DFT results

Q: What does r2SCAN ΔSCF on r2SCAN+rVV10 geometries give for a Mo atom (bonded to 4 N, and to 2 O of the surface) of intact adsorbed Mo(NtBu)2(NMe2)2 on hydroxylated monoclinic HfO2(-111), with 2.3 terminal OH and 2.3 bridging OH per nm² (coverage 0.57 per nm²) (remark: not checked against measurements; less sure for a transition metal in a compound)?
A: The core-level Mo 3d5/2 binding-energy shift (relative to Mo bonded to 4 N in gaseous Mo(NtBu)2(NMe2)2) is 0.20 eV, the initial-state part of the Mo 3d5/2 shift (relative to Mo bonded to 4 N in gaseous Mo(NtBu)2(NMe2)2) is 1.09 eV and the final-state (screening) part of the Mo 3d5/2 shift (relative to Mo bonded to 4 N in gaseous Mo(NtBu)2(NMe2)2) is -0.89 eV.